DFT results

Ti3ZrSe6Te2 in P3m1, trigonal was studied in r2SCAN+rVV10, where its ΔHf equals -1.25 eV atom⁻¹. Within MACE-MPA-0 (machine-learned potential), Na2CdSnSe4 in I-4 (remark: doubtful: it relaxed to a cell whose proportions differ from the given one's by over 8%) is found to have a GH of 7.42 GPa, a Young's modulus E in the Hill approximation of 20.36 GPa, a highest zone-center phonon frequency of the computed cell of 221.4 cm⁻¹, a Poisson's ratio νH in the Hill approximation of 0.373, an aggregate compressional wave velocity VP of 3.063 km/s and a shear sound speed (polycrystalline) of 1.380 km/s. Within DFT (LDA), C10H10Ru in Pnma, orthorhombic (+3% shear, axes [100] and [001]) is found to have a calculated min. direct gap of 3.350 eV. Within DFT (r2SCAN), Cu2ZnGeS2Te2 in C2 is found to have a harmonic average of the effective mass of holes over crystal directions of 0.290 m₀. Within HSE06+BSE, ZrHfSi2O8 in P-42m, tetragonal is found to have a reflectance R at λ = 589 nm of 13.07 % and a refractive index at 589 nm of 2.132. Sc6AsN5 in P31m (+0.5% biaxial strain in the (0001) plane) was studied in mBJ, where its calculated bandgap equals 2.40 eV. Within DFT (r2SCAN), LiCd2GaSe3S in Cc is found to have a me* of 0.19 m₀. Al2CoSO8 in Cmmm, orthorhombic was studied in HSEsol, where its calculated bandgap equals 1.64 eV. Within HSE06+D3(BJ), GaAlSe2Te in R3m, rhombohedral is found to have a calculated bandgap of 0.78 eV. Within HSE06+D3(BJ), CH7N7O4 in Pc (at 1 GPa) is found to have a me* of 5.33 m₀. SbO2IF8 in P2_1/c, monoclinic (2 GPa) was studied in MS-B86bl, where its calculated bandgap equals 3.11 eV. Within SevenNet-l3i5 (machine-learned potential), V3NbRu2 in P4/mmm is found to have a ΔHf of -0.22 eV atom⁻¹. the cadmium mercury zinc selenide CdHg3Zn4Se8 in P3m1, trigonal was studied in Stillinger-Weber (force field), where its frequency of the lowest Γ-point optical mode (negative values denote imaginary frequencies) equals 19.40 cm⁻¹. wurtzite GaP in P63mc (+1.5% shear strain between [1-100] and [0001]) was studied in GLLB-SC, where its harmonic average of the effective mass of holes over crystal directions equals 0.299 m₀. In the lab, unstrained GaP (zincblende, F-43m) shows a hole mass of 0.5 m_e (300 K). Mn2GeI6 in P-31m was studied in hybrid DFT (HSE06), where its net magnetization equals 1.11 μB/atom. Mg2PbZn2Te5 in I-4m2 was studied in PET-MAD-S 1.6 (machine-learned potential) (remark: without LO-TO splitting), where its highest Γ-point phonon frequency equals 300 cm⁻¹. Within DFT (r2SCAN), dihafnium sulfide in P6_3/mmc, hexagonal (-2.4% [1-100] uniaxial strain) is found to have an average lateral strain of 0.673 %. the Co-Pt-Zn compound CoPt4Zn in P4/mmm, tetragonal was studied in hybrid DFT (HSE06), where its mean density of states in a window of roughly ±0.2 eV centred on EF equals 0.318 states/eV per atom, its spin polarisation near the Fermi level equals -6.54 % and its highest spin magnetic moment among all atomic sites equals 2.362 μ_B. Within MACE-MPA-0 (machine-learned potential), the calcium tantalum titanium oxide Ca2TaTiO6 in R3, rhombohedral (remark: without LO-TO splitting) is found to have a highest Γ-point phonon frequency of 690 cm⁻¹. Within GLLB-SC, the calcium zirconium tin sulfide Ca2ZrSnS6 in P2_1/c, monoclinic (+1.6% isotropic strain within the (001) plane) is found to have a harmonic average of the effective mass of holes over crystal directions of 0.666 m₀. Within MACE-MPA-0 (machine-learned potential), the Cu-Ag compound Cu7Ag in P-6m2, hexagonal (+1.5% biaxial (10-10) strain at constant perpendicular cell length) is found to have a strain energy of 4.679 meV atom⁻¹ and an average of the two in-plane principal stresses (tension taken as positive) of 3.728 GPa. Within DFT (PBEsol), the Co-Pt compound CoPt4 in I4/mmm, tetragonal (-0.8% isotropic strain within the (001) plane) is found to have a lattice strain perpendicular to the (001) planes of 0.971 %. Within DFT (PBEsol), the strontium vanadium oxide Sr2VO3 in C2/m, monoclinic is found to have a bulk modulus B0 of 122 GPa. Within DFT (PBEsol), the strontium copper oxide SrCu2O3 in Cmmm, orthorhombic is found to have a volume per atom of 13.1 A^3/atom.